First-principles data

the reactant complex of the gas-phase ligand exchange MoI4 + Al(CH3)3 → Mo(CH3)I3 + Al(CH3)2I, triplet by ωB97X-D3(BJ) => S_rel (298 K, 1 bar, separated reactants as zero) -148.1 J/(mol K), net Hirshfeld charge on the first reactant moiety 0.26 e, integrated spin density on the atoms of reactant 1 1.99
amorphous InGaZnO4 of low density (5.53 g/cm³), O atom (of a hydroxyl; neighbours Zn at 1.97 Å (which has 4 O), Ga at 2.21 Å (5 O), In at 2.25 Å (6 O); H at 0.968 Å; 0.97 Å from the defect) at interstitial H (charge +1; as a hydroxyl; nearest metals Zn at 2.5 Å, Ga at 2.7 Å, In at 2.8 Å, Zn at 2.9 Å and Zn at 3.0 Å) by r²SCAN ΔSCF (remark: a learned potential made the glass; without the cell's charged background, about 0.2 eV higher per unit of positive charge) => O 1s core-level binding energy shift relative to the O average in the defect-free film 2.03 eV
gas-phase reaction SbH2Et → SbH + C2H6 by PBE0-D3(BJ) (remark: not checked against measurements) => ΔH(298 K) of reaction 66.4 kJ mol⁻¹, entropy of reaction at 298 K and 1 bar 125 J/(mol K)
AbA BcB CbC AcA polytype of 4-layer MoS2, sites lettered from the bottom, anions in capitals by optB86b-vdW (remark: not checked against measurements) => vdW gap d_vdW between layers 1 and 2 from the bottom (atomic plane to atomic plane) 3.037 Å, vdW gap d_vdW between layers 2 and 3 from the bottom (atomic plane to atomic plane) 3.057 Å, vdW gap d_vdW between layers 3 and 4 from the bottom (atomic plane to atomic plane) 3.037 Å
gas-phase dissociative electron attachment e⁻ + Rh(allyl) → Rh⁻ + allyl by r²SCAN-D4//ωB97X-D3(BJ) (remark: not checked against measurements; an atom's spin-orbit lowering may be too small) => thermochemical threshold at 0 K 1.98 eV
cubic AlP, In replacing Al, neutral, 1e20 defects/cm³ by PBEsol (partly with r²SCAN force constants) + T-matrix and Boltzmann transport (remark: the same calculation in r2SCAN missed its lab check) => ⟨τ_ph-def⁻¹⟩ at 1 THz (mass difference only) 0.57 ns⁻¹, ⟨τ_ph-def⁻¹⟩ at 1.5 THz (mass difference only) 4.9 ns⁻¹, ⟨τ_ph-def⁻¹⟩ at 2 THz (mass difference only) 42 ns⁻¹, ⟨τ_ph-def⁻¹⟩ at 3 THz (mass difference only) 110 ns⁻¹, ⟨τ_ph-def⁻¹⟩ at 4 THz (mass difference only) 48 ns⁻¹, ⟨τ_ph-def⁻¹⟩ at 6 THz (mass difference only) 39 ns⁻¹
gas-phase reaction Hf(vinyl)(NMe2)3 → HfH(NMe2)3 + C2H2 by PBE0-D3(BJ) (remark: not checked against measurements) => H_TS − H_reactants at 298 K, single step 200.6 kJ mol⁻¹, ΔS‡ (298 K, 1 bar), one step -11 J/(mol K)
unsupported 5-cation-layer ZrO2 (101) slab cleaved from the tetragonal P42/nmc phase, indexed on a 3.6 × 3.6 × 5.2 Å cell, with 4 H2O taken up on each face per 45 Å² cell by one-shot HSE06 on r²SCAN+rVV10 orbitals and geometries (remark: not checked against measurements) => total energy referenced to the bulk monoclinic (P21/c) crystal and isolated H2O molecules at T = 0 K 46.9 meV per cation, bulk energy of the parent phase with respect to monoclinic P21/c bulk 96.6 meV per cation
hydroxylated monoclinic HfO2(-111), with 2.3 terminal OH and 2.3 bridging OH per nm², C atom (bonded to 3 H and O; one of 4 alike) of intact adsorbed Hf(OMe)4, coverage 0.76 per nm² by PBEsol ΔSCF on r²SCAN+rVV10 geometries (remark: not checked against measurements; a bond of the surface opens) => E_b(C 1s) − E_b(1s of C bonded to 3 H and O in gaseous Hf(OMe)4) -0.86 eV
gas-phase EI fragmentation AsOI + e⁻ → [AsI]⁺ + O + 2e⁻ by ωB97M-V//ωB97X-D3(BJ) (remark: not checked against measurements) => thermochemical threshold at 0 K 13.33 eV
(012)-twin boundary in the C54 form of TiSi2, with a the shortest axis and c the longest by r2SCAN meta-GGA => largest cavity radius, center to nearest nucleus 2.11 Å
CaF2 [Fm-3m], interstitial Zn by HSE06 hybrid DFT => d_min(Zn–F), q = +2 2.15 Å, d_min(Zn–F), q = 0 2.50 Å, d_min(Zn–F), q = -2 2.56 Å